At the DFT (r2SCAN) level, a neutral Au vacancy defect in PtPd3Au2 (space group P4/mmm) (24-site supercell, all Δμ = 0 relative to the elemental phases) shows an energy of formation of 1.3 eV.
At the DFT (r2SCAN) level, Hf3Nb6Al5Hg (space group Cmmm) (small pair separation) shows a density of states within about 0.4 eV of the Fermi energy of 0.708 states/eV per atom and an energy of the pair relative to the two isolated defects of -0.035 eV.